| Crystal | Symmetry | Case | Functional | Frequency of the lowest Γ-point optical mode (negative values denote imaginary frequencies) [cm^-1] |
|---|---|---|---|---|
| Hf8Pd | I4/mmm | at 3 GPa | DFT (r2SCAN) | -59.54 |